According to r²SCAN, the V_Ir–Ar complex in IrSi (Pnma, no. 62) (Ar coordinated by 1 Ir and 5 Si, host Si displaced from the lattice sites) has a Bader charge of Ar of -0.11 e and a Bader volume of Ar of 15.6 Å³.

According to r2SCAN+rVV10, one Ar atom in vitreous Na2Si2O5 (at rest in the deepest energy well of a single cell, centered 2.26 Å from the closest atom of the undisturbed matrix, with a closest contact of 2.73 Å between Ar and Na) (remark: a learned potential made the glass; bonds of the glass change) has a Bader charge of Ar of -0.01 e, a largest displacement of an atom of the glass of 0.51 Å and a strain energy of the glass of 0.09 eV.

According to r²SCAN, an argon interstitial defect (Ar_i) in Ni3Si (Pm-3m, no. 221) (alternative low-energy site, Ar kicks out a host Si atom and occupies its site, coordinated by 10 Ni and 2 Si, 0.53 Å from the nearest ideal Si position, with host Si displaced off-lattice) has a Bader charge of Ar of -0.24 e and a Bader volume of Ar of 12.8 Å³.